Calculated properties

crystal	symmetry	system	method	remark	result
ordered AlSb₀.₁₂₅As₀.₈₇₅	F-43m, cubic	barium substitutional on aluminum, ordered alloy, 16e site, 4 As neighbours at a mean 2.48 Å	hybrid DFT (HSE06)	not checked against measurements	ZPL (e⁻ capture at q = 0) 0.97 eV; relaxation energy for electron capture in charge state 0 0.23 eV; average phonon energy ⟨ħω⟩ for electron trapping at a defect of charge 0 27 meV; classical electron capture barrier for charge state 0 0.59 eV; vertical emission energy for radiative electron capture by the 0 state 0.74 eV; full width at half maximum of the emission band at 300 K for electron capture at charge 0 0.27 eV
ferroelectric strontium bismuth tantalate	-	gold substitutional on bismuth	r2SCAN with HSE06 band edges	-	ZPL for capture of a valence-band hole (initial charge state -2) 2.41 eV; Franck–Condon shift for hole capture at charge -2 1.44 eV; classical hole capture barrier from the configuration coordinate diagram (initial charge -2) 0.16 eV
Mg3CdTe4	P-43m	Nb on Cd's site, an ordered alloy	r2SCAN+rVV10 with HSE06 band edges	-	ZPL for capture of a valence-band hole (initial charge state 0) 1.95 eV; Franck–Condon shift for hole capture at charge 0 0.31 eV; ⟨ħω⟩ (h⁺ capture, initial q = 0) 22 meV; lower bound to the Huang-Rhys S factor for hole capture at a centre in charge state 0 14.1; classical hole capture barrier from the configuration coordinate diagram (initial charge 0) 2.14 eV; FWHM at 300 K of the luminescence from hole capture by a centre of charge 0 0.31 eV
cubic STO	-	rhodium substitutional on titanium	DD-RSH-CAM	-	ZPL (e⁻ capture at q = 0) 2.74 eV; relaxation energy for electron capture in charge state 0 0.94 eV; average phonon energy ⟨ħω⟩ for electron trapping at a defect of charge 0 90 meV; lower-bound estimate of the Huang–Rhys parameter S for electron trapping in charge state 0 10.5; classical electron capture barrier for charge state 0 0.86 eV; vertical emission energy for radiative electron capture by the 0 state 1.80 eV